cubic Cu (No. 225), Al_Cu–Cl_Cu defect pair, 108-site supercell, 3.77 Å apart, on lattice sites 3.57 Å apart, sharing 4 host neighbours; RPBE on rescaled r²SCAN geometries (remark: the same calculation in r2SCAN missed its lab check on indium's pairs in Cu and Ag); E_b (positive if bound): 0.024 eV